Computed values

| compound | symmetry | method | result |
|---|---|---|---|
| AlO3Pu | Pm-3m | r2SCAN | distance to the next valence band of its spin 0.95 eV |
| BaBi2Ca2 | P-3m1 | r2SCAN+rVV10 shifted to the HSE06 gap | calculated onset above band gap 0.12 eV; onset of direct absorption at 10 per μm 2.00 eV; direct absorption at 589 nm 17 per μm; efficiency of an ideal solar cell 0.5 μm thick by direct absorption 25.8 % |